First-principles data

[RPBE] Al diffusion along the Σ19 (116)[1-10] symmetric tilt grain boundary in bcc Mo (remark: the same calculation in r2SCAN missed its lab check): substitutional aluminum energy relative to the most stable aluminum state there = 0.00 eV, substitutional aluminum–molybdenum vacancy pair energy relative to the most stable aluminum state there = 0.75 eV, interstitial or interstitialcy Al defect energy, with the most stable Al state there as zero = 0.22 eV